With r2SCAN+rVV10, we obtain for a Br atom (bonded to 3 Ru of the surface; one of 3 alike) of reacted SiBr4 (split into BrSi (on Ru) and 3 × Br (on Ru)) on clean Ru(0001) (θ = 0.99 nm⁻²) (remark: other products may be lower) a shortest bond length Br-Ru (to the surface) of 2.58 Å, a longest bond length Br-Ru (to the surface) of 2.60 Å and a height above the adsorbate-free surface's top heavy atom of 2.1 Å.